DFT results

Formula & Case & Functional & Remark & F 1s BE (vs. E$_{vac}$ of the adsorbate-free surface, one-point calibration to experiment) [eV] \\
\hline
F-terminated amorphous Al$_2$O$_3$ (7.2 F nm⁻²) & F atom (bonded to 2 Al of the surface) of reacted NF3 (split into NO (with O from the slab, with no bond to the surface) and 3 × F (on Al)), 0.90 nm⁻² coverage & HSE06 ΔSCF on r2SCAN+rVV10 geometries & its lab check passed, but had no case like this; one small patch, and a learned potential made the glass; the surface is metastable, as it has a lower form; other products may be lower & 693.27 \\
Si(100)-(2×1), with one Cl on each dimer atom & F atom (bonded to Si of the surface; one of 3 alike) of reacted ClF3 (split into Cl (on Si) and 3 × F (on Si)), coverage 0.85 per nm² & PBEsol ΔSCF on r2SCAN+rVV10 geometries & other products may be lower & 691.65 \\
hydroxylated monoclinic HfO$_2$($\bar{1}$11) surface (2.3 terminal OH/nm², 2.3 bridging OH/nm²) & F atom (bonded to C; F-C 1.36 Å; one of 4 alike) of intact adsorbed hexafluorobutadiene, 0.76 nm⁻² coverage & r2SCAN ΔSCF on r2SCAN+rVV10 geometries & its lab check passed, but had no case like this; a bond of the surface opens & 691.66 \\